Computed values

the gas-phase reaction MoOBr3 + H2 → Mo(O)HBr2 + HBr was studied in transition-state theory on ωB97M(2)//PBE0-D3(BJ) (remark: not checked against measurements), where its base-10 logarithm of the per-molecule reaction rate in s⁻¹ at 200 °C and p(co-reactant) = 100 Pa equals -8.0, its base-10 logarithm of the per-molecule reaction rate in s⁻¹ at 300 °C and p(co-reactant) = 100 Pa equals -5.9 and its base-10 logarithm of the per-molecule reaction rate in s⁻¹ at 400 °C and p(co-reactant) = 100 Pa equals -4.4.
Within harmonic transition-state theory on RPBE//rev-vdW-DF2, the surface reaction SiH(CH<sub>3</sub>)<sub>3</sub>_ads → SiH(CH<sub>3</sub>)<sub>2</sub>_ads + CH<sub>3</sub>_ads on Ru(0001) with a Si precoverage of 11.8 × 10¹⁴ atoms/cm² (supercell area of 1.02 nm²) (remark: the surface itself rearranges; the layer rearranges into a lower form than its reference; the barrier may be too high, as the path starts above the reactants' lowest state; counts from the reactant's rearranged layer; the top may be too high, as its layer is in a higher form than the reactant's; may be too fast, as any rise to the separated fragments isn't counted; the reactant is unbound in this method, so this means little) is found to have a log10 of the forward rate constant in s⁻¹ at 200 °C of -5.6, a log10 of the forward rate constant in s⁻¹ at 300 °C of -2.6 and a log10 of the forward rate constant in s⁻¹ at 400 °C of -0.5.
a single Ag adatom on α-cristobalite SiO2(101) with 4.9 F per nm² (unreacted with the surface) was studied in rev-vdW-DF2 (remark: the same calculation in r2SCAN+rVV10 missed its lab check), where its adatom binding energy E<sub>b</sub>, free-atom reference (positive = bound) equals 0.15 eV.
Within PBE0-D3(BJ)//ωB97X-D3(BJ), the gas-phase dissociative ionization e⁻ + AlH(NEt2) → Al(NEt2) + H⁺ + 2 e⁻ (remark: not checked against measurements) is found to have a thermochemical threshold E<sub>th</sub>(0 K) of 15.43 eV.
An O atom (neighbours Ga at 1.82 Å (which has 4 O), In at 2.10 Å (4 O), In at 2.11 Å (6 O)) in amorphous-phase InGaZnO<sub>4</sub> (quenched, defect-free, sample ID 7, 1 eV broadening applied, energy calibrant: measured ZnO peak) was studied in LAK with a full core hole on r²SCAN geometries (remark: such values missed their lab check; a learned potential made the glass), where its leading-edge position of the O K-edge XAS at σ<sub>abs</sub> = 0.25 Mb equals 532.04 eV, its spectral centroid E<sub>c</sub> of the oxygen K-edge absorption in the range 528 to 548 eV equals 538.30 eV, its energy of the 1st of 3 peaks in the oxygen K-edge X-ray absorption spectrum equals 533.6 eV, its photon energy of O K-edge absorption peak 2 of 3 equals 536.2 eV and its energy of the 3rd of 3 peaks in the O K-edge XAS spectrum equals 545.7 eV.
Within LC-ωPBE-D3(BJ)/SMD//B3LYP-D4 with no outer waters, the aqueous conversion of [Cd(C3H4N2)(H2O)5]²⁺ (octahedral, singlet, ligand bound by 1 ring N, protonated at ring N) to [Cd(C3H4N2)(H2O)4]²⁺ (trigonal bipyramidal, singlet, ligand bound by 1 ring N, protonated at ring N) (balanced by liquid water; ligand, in any protonation state: pyrazole) (remark: not checked against measurements) is found to have a standard Gibbs energy change (ΔG°, 25 °C) of 3.5 kJ mol⁻¹.
An ordered alloy formed by replacing 1 out of every 8 P atoms with C in InP (#216) (charge-neutral In<sub>8</sub>P<sub>7</sub>C cell with F-43m symmetry, under [111] uniaxial tensile stress, remaining stresses zero) was studied in r²SCAN, where its true stress at 15% elongation equals 12.2 GPa, its true stress at 16.2% elongation equals 11.9 GPa and its true stress at 17.5% elongation equals 10.8 GPa.
Within HSE06, a Cu<sub>i</sub> center in ferroelectric orthorhombic HfO<sub>2</sub> (lowest-energy state along the hop path) (remark: not checked against measurements) is found to have a ΔV<sub>rel</sub> (q = +2, E<sub>F</sub> = E<sub>V</sub>) of 11.8 Å3 and a relaxation volume for q = +2, E<sub>F</sub> at the CBM of 14.6 Å3.